[transition-state theory on rev-vdW-DF2//r2SCAN+rVV10] Si(110):H (1 H per top Si), etch step (*Si)(*SiH)SiF2 + HF(g) + HF(g) → (*SiH)SiF3 + *SiH + HF(g) (HF breaking the Si-Si back bond, with a second HF as the proton's relay; once the site has reacted with 1 HF), 1.25 nm² cell (remark: r2SCAN+rVV10 missed its lab check on barriers; a higher saddle may lie on the way): common logarithm of the rate coefficient in s⁻¹ for crossing the barrier from the adsorbed state at 25 °C = -8.7, common logarithm of the rate coefficient in s⁻¹ for crossing the barrier from the adsorbed state at 250 °C = 0.3, common logarithm of the rate coefficient in s⁻¹ for crossing the barrier from the adsorbed state at 600 °C = 5.1
[transition-state theory on HSE06-D3(BJ)//r2SCAN+rVV10] amorphous SiO2 with a surface OH density of 4.1 nm⁻², etch step (*O)3SiF + HCl(g) + H2O(g) → (*O)2SiClF + *OH + H2O(g) (HCl breaking the Si-O back bond, with H2O as the proton's relay), at the Si that starts bonded to F at 1.58, O at 1.60, O at 1.61 and O at 1.63 Å, whose 1.63 Å bond breaks, 1.45 nm² cell (remark: r2SCAN+rVV10 missed its lab check on barriers; a lower path may exist; one patch of a glass that a learned potential made; one site of one small amorphous model; the reference surface relaxed to a lower form; the surface is metastable, as it has a lower form): common logarithm of the rate coefficient in s⁻¹ for crossing the barrier from the adsorbed state at 25 °C = -7.1, common logarithm of the rate coefficient in s⁻¹ for crossing the barrier from the adsorbed state at 250 °C = 1.5, common logarithm of the rate coefficient in s⁻¹ for crossing the barrier from the adsorbed state at 600 °C = 6.0
[transition-state theory on rev-vdW-DF2//r2SCAN+rVV10] Si0.5Ge0.5(100)-(2×1):H surface (one H per dimer atom), reaction Si-H* + Hf(NEtMe)4 → Si-Hf(NEtMe)3* + HNEtMe (ligand exchange on a hydrogen-ended surface), 1.22 nm² cell (remark: not checked against measurements; a lower path may exist; one random arrangement of the alloy; the products lie above the transition state): log10 of the rate coefficient in s⁻¹ for crossing the barrier out of the adsorbed state at 100 °C = 5.4, log10 of the rate coefficient in s⁻¹ for crossing the barrier out of the adsorbed state at 200 °C = 6.9, log10 of the rate coefficient in s⁻¹ for crossing the barrier out of the adsorbed state at 300 °C = 7.9, log10 of the rate coefficient in s⁻¹ for crossing the barrier out of the adsorbed state at 400 °C = 8.7